{"formula": "monoclinic Rb2CaZn2Se2S2", "sg": "Cm", "xc": "PBEsol", "mean electron effective mass [electron masses]": 0.24}
{"formula": "monoclinic ordered Zn0.5Cd2.5BeS2Te2", "sg": "Cm", "xc": "PBEsol", "mean electron effective mass [electron masses]": 0.13}
{"formula": "monoclinic ordered In0.75Ga0.25Se0.75S0.25", "sg": "Pm", "case": "two-dimensional structure, N = 2 layers", "xc": "rVV10", "mean electron effective mass [electron masses]": 0.15}
{"formula": "MgZn3Se2TeS", "sg": "Cm", "xc": "HSE06", "mean electron effective mass [electron masses]": 0.17}
{"formula": "orthorhombic Rb2PdO2", "sg": "Cmc2_1", "xc": "WC", "mean electron effective mass [electron masses]": 2.40}
{"formula": "rhombohedral RbNa2AsCl6", "sg": "R-3", "xc": "PBEsol", "remark": "doubtful", "mean electron effective mass [electron masses]": 1.30}
{"formula": "monoclinic HfTiSnS6", "sg": "Cm", "xc": "LDA", "mean electron effective mass [electron masses]": 0.72}
{"formula": "monoclinic ordered Cs1.5Rb0.25K0.25AuP", "sg": "Cm", "xc": "MS-B86bl", "mean electron effective mass [electron masses]": 0.46}
{"formula": "tetragonal Rb2PdI6", "sg": "I4/m", "xc": "r²SCAN", "mean electron effective mass [electron masses]": 0.47}
{"formula": "monoclinic YLuSc2Ta4O16", "sg": "C2", "xc": "PBEsol", "mean electron effective mass [electron masses]": 1.41}
{"formula": "rhombohedral LiFeSn2O6", "sg": "R3", "xc": "r²SCAN", "remark": "doubtful", "mean electron effective mass [electron masses]": 3.59}
{"formula": "monoclinic BaSeAsPO8", "sg": "Cm", "xc": "r2SCAN+D3(BJ)", "mean electron effective mass [electron masses]": 0.87}
{"formula": "triclinic ordered Mg0.25Cd0.5Hg0.25Se0.25Te0.75", "sg": "P1", "xc": "r²SCAN", "mean electron effective mass [electron masses]": 0.09}
{"formula": "monoclinic ordered BiSbS0.5Te2.5", "sg": "P2/m", "case": "two-dimensional structure, number of layers: 1", "xc": "LDA", "mean electron effective mass [electron masses]": 0.10}
{"formula": "tetragonal ZnAlGaSiAs4", "sg": "I-4", "xc": "PBEsol", "remark": "doubtful: two programs disagree under PBEsol", "mean electron effective mass [electron masses]": 0.07}
{"formula": "Sn2Pb2GeSTe4", "sg": "Imm2", "xc": "r²SCAN", "remark": "doubtful", "mean electron effective mass [electron masses]": 0.17}
{"formula": "monoclinic PtGaS", "sg": "P2_1", "xc": "rev-vdW-DF2", "remark": "doubtful: the gap is so narrow that the bands may be inverted", "mean electron effective mass [electron masses]": 0.48}
{"formula": "monoclinic TiVO4", "sg": "P2_1/m", "xc": "HISS", "mean electron effective mass [electron masses]": 1.31}
{"formula": "orthorhombic Cu2GeSSe2", "sg": "Cmc2_1", "xc": "r2SCAN+rVV10", "mean electron effective mass [electron masses]": 0.07}
{"formula": "ScAlTa2O8", "sg": "Cmmm", "xc": "SOGGA", "mean electron effective mass [electron masses]": 1.01}
{"formula": "tetragonal Cs2CaCl2I2", "sg": "I4/mmm", "xc": "GAM", "mean electron effective mass [electron masses]": 0.35}
{"formula": "tetragonal ordered Sr0.5Ca0.5O", "sg": "I4_1/amd", "xc": "PBEsol", "mean electron effective mass [electron masses]": 0.53}
{"formula": "SrPb2F6", "sg": "Immm", "xc": "r²SCAN", "mean electron effective mass [electron masses]": 0.76}
{"formula": "monoclinic Ga2SeTe2", "sg": "Cc", "xc": "LDA", "mean electron effective mass [electron masses]": 0.14}
{"formula": "monoclinic Pb3CdSeTe3", "sg": "Cm", "xc": "HISS", "mean electron effective mass [electron masses]": 0.20}
{"formula": "orthorhombic Cu2CdI4", "sg": "Fmm2", "xc": "PBEsol", "mean electron effective mass [electron masses]": 0.20}
{"formula": "HfZrSn6S16", "sg": "Cm", "xc": "rev-vdW-DF2", "remark": "doubtful", "mean electron effective mass [electron masses]": 0.48}
{"formula": "monoclinic ordered Mg1.5Hg0.5OS", "sg": "C2", "xc": "PBEsol", "mean electron effective mass [electron masses]": 0.22}
{"formula": "monoclinic ordered WSe0.5Te1.5", "sg": "P2/m", "case": "two-dimensional structure, N = 2 layers", "xc": "r2SCAN+rVV10", "mean electron effective mass [electron masses]": 0.50}
{"formula": "orthorhombic CuMoO4", "sg": "Cmcm", "xc": "HSE06", "mean electron effective mass [electron masses]": 3.25}
{"formula": "TlCuBiCl6", "sg": "C2", "xc": "PBEsol", "remark": "doubtful: the gap is so narrow that the bands may be inverted", "mean electron effective mass [electron masses]": 1.23}
{"formula": "triclinic LiCN4H2O", "sg": "P-1", "xc": "PBEsol+D3", "remark": "doubtful", "mean electron effective mass [electron masses]": 5.26}